Au₂PdAg [#216] (on the lattice of Au2NiAg) was studied in DFT-PBE, where its average nearest-neighbour interatomic distance equals 2.764 Å and its mean bond length between the Pd site and its 8 nearest neighbours equals 2.764 Å.
LuAl₂GaO₆ [#146] was studied in SevenNet-l3i5 (machine-learned potential), where its formation energy from the elements equals -2.83 eV/atom.
Within DFT-PBEsol, platinous oxide [#131] is found to have a frequency of the lowest Γ-point optical mode (negative values denote imaginary frequencies) of 133.5 cm^-1.
Within rev-vdW-DF2, ordered W₀.₅Mo₀.₅STe [#8] (+1.5% biaxial strain in the (100) plane, other dimensions held) is found to have a me* of 0.56 m₀.